We ran r2SCAN+rVV10 on one NH3 molecule in x = 1.5 composition of a-SiOₓ modeled by Si44O66 (at one cell's bottleneck, in a ring of 7 Si and 5 O atoms, centred 1.57 Å from the nearest atom of the undisturbed glass, closest contact H to O 1.80 Å, at the transition state) (remark: the glass is a bond-switching model; for the intact gas, which may also react with the glass; a lower path may be missing) and found that its ω_harm of the guest (7th highest mode, fixed host) is 890 cm^-1, its ω_harm of the guest (8th highest mode, fixed host) is 750 cm^-1, its ω_harm of the guest (9th highest mode, fixed host) is 510 cm^-1, its ω_harm of the guest (10th highest mode, fixed host) is 390 cm^-1 and its ω_harm of the guest (11th highest mode, fixed host) is 230 cm^-1.
When one CH4 molecule in GeSe2 (amorphous) (at the top of the barrier in one periodic cell's bottleneck, closest contact 2.56 Å between H of the gas and Se of the glass, opening centred 2.13 Å from the nearest atom of the undisturbed structure) is calculated with r2SCAN+rVV10 (remark: a learned potential made the glass), the ω_harm of the guest (13th highest mode, fixed host) is 200 cm^-1 and the ω_harm of the guest (14th highest mode, fixed host) is 180 cm^-1.
We ran r2SCAN+rVV10 on one NH3 molecule in silicon-rich amorphous SiN:H network in which H makes up 13% of the atoms (Si52N56H16 cell) (at rest in the lowest-energy site of one cell, centered 2.41 Å from the nearest atom of the pristine glass, shortest H–H contact 2.11 Å) (remark: the glass is a bond-switching model; for the intact gas, which may also react with the glass) and found that its highest harmonic frequency of the guest (host atoms fixed) is 3560 cm^-1, its 2nd highest harmonic frequency of the guest (host atoms fixed) is 3530 cm^-1, its guest harm. vib. freq. (3rd highest, glass fixed) is 3410 cm^-1, its ω_harm of the guest (4th highest mode, fixed host) is 1630 cm^-1, its ω_harm of the guest (5th highest mode, fixed host) is 1610 cm^-1 and its ω_harm of the guest (6th highest mode, fixed host) is 1070 cm^-1.
When one Ne atom in InGaZnO4 (amorphous) (at one cell's bottleneck, in a ring of 2 Ga, 2 In, 1 Zn and 5 O atoms, centred 1.46 Å from the nearest atom of the undisturbed glass, closest contact Ne to O 2.22 Å, at the transition state) is calculated with r2SCAN+rVV10 (remark: a learned potential made the glass; bonds of the glass change; the top is approximate, as no saddle converged), the highest harmonic frequency of the guest (host atoms fixed) is 440 cm^-1 and the 2nd highest harmonic frequency of the guest (host atoms fixed) is 250 cm^-1.
We ran r2SCAN+rVV10 on one CH4 molecule in TiSi2O6 (amorphous) (static, min.-energy site, 1 cell, d(center–nearest atom) = 3.2 Å in pristine glass, min. contact d(H···O) = 2.72 Å) (remark: a learned potential made the glass) and found that its highest harmonic frequency of the guest (host atoms fixed) is 3140 cm^-1, its 2nd highest harmonic frequency of the guest (host atoms fixed) is 3130 cm^-1, its guest harm. vib. freq. (3rd highest, glass fixed) is 3100 cm^-1, its ω_harm of the guest (4th highest mode, fixed host) is 3000 cm^-1, its ω_harm of the guest (5th highest mode, fixed host) is 1540 cm^-1 and its ω_harm of the guest (6th highest mode, fixed host) is 1530 cm^-1.
When one Ar atom in LaAlO3 (amorphous) (at one cell's bottleneck, in a ring of 1 Al, 3 La and 4 O atoms, centred 1.14 Å from the nearest atom of the undisturbed glass, closest contact Ar to O 2.52 Å, at the transition state) is calculated with r2SCAN+rVV10 (remark: a learned potential made the glass; bonds of the glass change), the highest harmonic frequency of the guest (host atoms fixed) is 300 cm^-1 and the 2nd highest harmonic frequency of the guest (host atoms fixed) is 190 cm^-1.
When one H2 molecule in HfAl2O5 (amorphous) (static, min.-energy site, 1 cell, d(center–nearest atom) = 2.29 Å in pristine glass, min. contact d(H···O) = 2.01 Å) is calculated with r2SCAN+rVV10 (remark: a learned potential made the glass; for the intact gas, which may also react with the glass), the highest harmonic frequency of the guest (host atoms fixed) is 4330 cm^-1, the 2nd highest harmonic frequency of the guest (host atoms fixed) is 740 cm^-1, the guest harm. vib. freq. (3rd highest, glass fixed) is 570 cm^-1, the ω_harm of the guest (4th highest mode, fixed host) is 480 cm^-1, the ω_harm of the guest (5th highest mode, fixed host) is 400 cm^-1 and the ω_harm of the guest (6th highest mode, fixed host) is 350 cm^-1.
When one H2O molecule in borosilicate glass with four B to 15 Si (modelled as Si30B8O72) (at one cell's lowest site, centred 2.54 Å from the nearest atom of the undisturbed glass, closest contact H to O 2.02 Å, at rest) is calculated with r2SCAN+rVV10 (remark: the glass is a bond-switching model), the ω_harm of the guest (7th highest mode, fixed host) is 170 cm^-1, the ω_harm of the guest (8th highest mode, fixed host) is 140 cm^-1 and the ω_harm of the guest (9th highest mode, fixed host) is 120 cm^-1.
When one HF molecule in amorphous As2Se3 (at one cell's bottleneck, centred 2.06 Å from the nearest atom of the undisturbed glass, closest contact H to Se 2.03 Å, at the transition state) is calculated with r2SCAN+rVV10 (remark: a learned potential made the glass; a lower path may be missing), the highest harmonic frequency of the guest (host atoms fixed) is 2920 cm^-1, the 2nd highest harmonic frequency of the guest (host atoms fixed) is 690 cm^-1, the guest harm. vib. freq. (3rd highest, glass fixed) is 670 cm^-1, the ω_harm of the guest (4th highest mode, fixed host) is 280 cm^-1 and the ω_harm of the guest (5th highest mode, fixed host) is 210 cm^-1.
When one He atom in Sc2O3 (amorphous) (static, min.-energy site, 1 cell, d(center–nearest atom) = 2.1 Å in pristine glass, min. contact d(He···Sc) = 2.14 Å) is calculated with r2SCAN+rVV10 (remark: a learned potential made the glass), the highest harmonic frequency of the guest (host atoms fixed) is 520 cm^-1, the 2nd highest harmonic frequency of the guest (host atoms fixed) is 420 cm^-1 and the guest harm. vib. freq. (3rd highest, glass fixed) is 250 cm^-1.
When one H2O molecule in Nb2O5 (amorphous) (at one cell's bottleneck, in a ring of 5 Nb and 5 O atoms, centred 1.65 Å from the nearest atom of the undisturbed glass, closest contact H to O 2.17 Å, at the transition state) is calculated with r2SCAN+rVV10 (remark: a learned potential made the glass; bonds of the glass change; for the intact gas, which may also react with the glass; one of the path's saddles is unconfirmed, so the barrier may be too low; a lower path may be missing), the highest harmonic frequency of the guest (host atoms fixed) is 3680 cm^-1, the 2nd highest harmonic frequency of the guest (host atoms fixed) is 3620 cm^-1, the guest harm. vib. freq. (3rd highest, glass fixed) is 1560 cm^-1, the ω_harm of the guest (4th highest mode, fixed host) is 690 cm^-1, the ω_harm of the guest (5th highest mode, fixed host) is 520 cm^-1 and the ω_harm of the guest (6th highest mode, fixed host) is 410 cm^-1.
We ran r2SCAN+rVV10 on one triplet O2 molecule in Ta3N5 (amorphous) (static, min.-energy site, 1 cell, d(center–nearest atom) = 1.89 Å in pristine glass, min. contact d(O···N) = 2.27 Å) (remark: a learned potential made the glass; bonds of the glass change; the search can miss sites where the gas takes an electron or reacts; for the intact gas, which may also react with the glass; the gas is partly an ion, which semilocal DFT favours; some of the gas's spin passes to the glass) and found that its highest harmonic frequency of the guest (host atoms fixed) is 950 cm^-1, its 2nd highest harmonic frequency of the guest (host atoms fixed) is 480 cm^-1, its guest harm. vib. freq. (3rd highest, glass fixed) is 350 cm^-1, its ω_harm of the guest (4th highest mode, fixed host) is 280 cm^-1, its ω_harm of the guest (5th highest mode, fixed host) is 250 cm^-1 and its ω_harm of the guest (6th highest mode, fixed host) is 230 cm^-1.
We ran r2SCAN+rVV10 on one Ar atom in Na2Si2O5 (amorphous) (static, min.-energy site, 1 cell, d(center–nearest atom) = 2.26 Å in pristine glass, min. contact d(Ar···Na) = 2.73 Å) (remark: a learned potential made the glass; bonds of the glass change) and found that its highest harmonic frequency of the guest (host atoms fixed) is 150 cm^-1, its 2nd highest harmonic frequency of the guest (host atoms fixed) is 100 cm^-1 and its guest harm. vib. freq. (3rd highest, glass fixed) is 50 cm^-1.
When one N2 molecule in amorphous GeS2 (at one cell's bottleneck, centred 2.45 Å from the nearest atom of the undisturbed glass, closest contact N to S 3.10 Å, at the transition state) is calculated with r2SCAN+rVV10 (remark: a learned potential made the glass; the top is approximate, as no saddle converged), the highest harmonic frequency of the guest (host atoms fixed) is 2480 cm^-1, the 2nd highest harmonic frequency of the guest (host atoms fixed) is 190 cm^-1, the guest harm. vib. freq. (3rd highest, glass fixed) is 160 cm^-1, the ω_harm of the guest (4th highest mode, fixed host) is 110 cm^-1 and the ω_harm of the guest (5th highest mode, fixed host) is 100 cm^-1.